Q: What does LAK on r2SCAN geometries give for an O atom (neighbours Zn at 1.98 Å (which has 4 O), Zn at 1.99 Å (4 O), Zn at 2.06 Å (3 O), In at 2.10 Å (5 O); 2.74 Å from the defect) at an O vacancy (charge 0; the missing O was bonded to 2 In and 2 Zn; nearest metals Zn at 1.6 Å, Zn at 1.8 Å, In at 1.9 Å, In at 2.8 Å and Zn at 2.9 Å) in amorphous InZnO_x (In/Zn = 1/3) (remark: such values missed their lab check; a learned potential made the glass; the sign means little, as η is near 1)?
A: The ¹⁷O QCC (C_Q) is 0.77 MHz and the quadrupole asymmetry parameter η is 0.90.

Q: What does r2SCAN+rVV10 on rev-vdW-DF2 geometries give for an ordered monolayer of the carboxylic acid C12H24O2 (R-COOH → RCOO* + ½ H2, R = undecyl) on pristine (0001) facet of Co (grafting density 4.76 molecules/nm², 1 per simulation cell) (remark: not checked against measurements)?
A: The monolayer formation energy per molecule from the uncoated substrate and the vapor (negative values favorable) is -1.96 eV and the work function of the unfunctionalized surface is 5.12 eV.

Task: estimate the ωB97M-V//ωB97X-D3(BJ) result for dissociative electron attachment to gas-phase ZrCl₄ yielding Cl⁻ and ZrCl₃ (remark: not checked against measurements).
Answer: thermochemical threshold E_th(0 K) 1.27 eV

Q: What does r2SCAN+rVV10 give for antipolar orthorhombic (Pbca) ZrO2 with Ca on 3.12% of the cation sites and compensating vacancies on 1.56% of the O sites (clamped to the polar phase's (001) plane at 0% biaxial strain, in its own lowest orientation, one quasi-random Zr31CaO63 cell) (remark: not checked against measurements)?
A: The min(a_pc, b_pc, c_pc) is 5.065 Å, the length of the middle pseudocubic axis is 5.092 Å and the longest edge of the pseudocubic cell is 5.273 Å.

Task: estimate the r2SCAN + T-matrix and Boltzmann transport result for Ge_B in zinc-blende boron arsenide (N_defect = 1e20 cm^-3, charge state +1, free-carrier scattering omitted) (remark: this method missed its lab check on dopants that give free carriers).
Answer: average defect scattering rate of 1.5 THz phonons from the force-constant difference alone 0.046 ns⁻¹, average defect scattering rate of 2 THz phonons from the force-constant difference alone 0.16 ns⁻¹, average defect scattering rate of 3 THz phonons from the force-constant difference alone 1.3 ns⁻¹, average defect scattering rate of 4 THz phonons from the force-constant difference alone 14 ns⁻¹, average defect scattering rate of 6 THz phonons from the force-constant difference alone 39 ns⁻¹ and average defect scattering rate of 8 THz phonons from the force-constant difference alone 15 ns⁻¹

Task: estimate the r2SCAN result for H interstitial at the coincidence-site-lattice interface between NiAl(110) and O-terminated α-SiO₂(0001) (quartz) (A = 1.74 nm² per solute, coincidence lattice of 15:8 surface meshes, azimuthal rotation 30°, SiO₂ strained by 2.9% and 0.8%) (remark: not checked against measurements; an idealized interface, with no sites tried inside the SiO2; the partner has distorted).
Answer: E_seg,min (bulk interstitial reference in NiAl, negative = bound) -1.51 eV

Q: What does r2SCAN+rVV10//rev-vdW-DF2 give for atomic hydrogen bound to Mo(110) in the presence of 1.7 preadsorbed Cp ligands per nm² (cell cross-section 1.75 nm^2) (remark: the same calculation in rev-vdW-DF2 missed its lab check on clean surfaces; the clean surface's cell may differ in width)?
A: The ΔE_ads relative to the clean surface (positive = weaker adsorption) is 0.02 eV.

Q: What does ωB97X-D3(BJ) give for gaseous SnCl(NH2)2⁺ (singlet, cation of: diamidochlorotin)?
A: The Hirshfeld charge on Sn is 0.93 e, the Hirshfeld charge on Cl is -0.02 e and the Hirshfeld fragment charge of each amide (NH2) ligand is 0.04 e.

Task: estimate the r2SCAN+rVV10 result for the band of the torsion of CH3 bonded to C (mixed with the Hf-N stretch of N bonded to two C and Hf; torsion of CH3 bonded to N; one mode per cell) at the reacting site after the step Si-H* + Hf(NEtMe)4 → Si-Hf(NEtMe)3* + HNEtMe on Si(111) slab with a single H atom adsorbed on every top-layer atom (supercell cross-section 1.2 nm²) (remark: the product may have lower forms).
Answer: harmonic vibrational wavenumber ν̃ 305 cm-1 and harmonic frequency with H replaced by D 258 cm-1

Q: What does r2SCAN+rVV10//rev-vdW-DF2 give for the reaction BH2F* → BH2* + F* on W(110) (remark: not checked against measurements)?
A: The reaction energy for separately adsorbed reactants and products is -0.34 eV.

Q: What does r2SCAN give for the P_C-O_C associate in 4H-silicon carbide (P6₃mc, hexagonal) (lowest-energy configuration for each charge state) (remark: the pair may not be bound; its two charges lie on unlike sites or axes; not checked against measurements)?
A: The trap level E_t − E_v (3+/+) is 0.87 eV, the pressure coefficient of the (+3/+1) charge transition level with respect to the valence band edge is 5 meV/GPa and the d[E_C − ε(+3/+1)]/dP is -3 meV/GPa.

Q: What does RPBE give for S at the Σ11 (113)[1-10] symmetric tilt grain boundary in fcc Ir (1.17 solute atoms per nm²) (remark: the same calculation in r2SCAN missed its lab check)?
A: The segregation energy at the most favorable segregation site, referenced to the lowest-energy bulk Ir site (negative means segregation is favorable) is -0.80 eV.

Q: What does RPBE//rev-vdW-DF2 give for the (0 0 1) facet of rhodium silicide (Pnma, orthorhombic) (outer planes as cut: Si/Rh/Rh/Si at depths of 0.0/0.9/1.5/2.5 Å, axes: 5.6 × 3.1 × 6.4 Å) (remark: not checked against measurements)?
A: The work function is 4.61 eV.

Task: estimate the r2SCAN result for an O atom (bonded to 2 In and 2 Ga; to 1 In and 2 Ga without the defect; 3.25 Å from the defect) at an O vacancy holding two H (charge +2; as one H on metal and a hydroxyl; the missing O was bonded to 2 Ga and 1 Zn; nearest metals Ga at 1.8 Å, Ga at 1.9 Å, Zn at 2.5 Å, Zn at 3.9 Å and Ga at 3.9 Å) in InGaZnO₄ in the amorphous state (remark: not checked against measurements; a learned potential made the glass; without the cell's charged background, about 0.2 eV higher per unit of positive charge; with the core hole its sign may differ).
Answer: initial-state O 1s core-level binding energy shift relative to the O average in the defect-free film 0.39 eV and ΔE_B(O 1s, initial state) with respect to the same site in the defect-free cell 0.47 eV

Q: What does r2SCAN+rVV10 on r2SCAN geometries give for (111) cleavage with Co replacing Al atoms at the fracture plane in aluminum (Fm-3m, cubic) (Co areal density 3.63 nm⁻², i.e. 1 per 4 in-plane primitive cells, uncharged cell, interlayer spacing 2.30 Å at the cut) (remark: the same calculation in r2SCAN missed its lab check)?
A: The change in relaxed work of separation per Co atom (bulk-to-surface segregation energy, negative if embrittling) is 0.29 eV and the relative change in relaxed work of separation with respect to the pure crystal is 7.5 %.

Task: estimate the r2SCAN result for V_Pd in palladium silicide (P-62m, hexagonal) (remark: this method missed its lab check on diffusion in compounds; the crystal distorts easily, so it may depend on the cell).
Answer: migration barrier in the basal plane 0.90 eV, activation energy for diffusion in the basal plane (formation + migration), stoichiometric crystal at 300 °C 1.80 eV, E_m along c 0.79 eV and c-axis diffusion activation energy Q, E_f + E_m, stoichiometric composition at 300 °C 1.69 eV